Formula  Space group  Method  R2SCAN gap without the coupling [eV]
CaBi(BF4)F6  P21/c, #14  DFT (r2SCAN)  3.64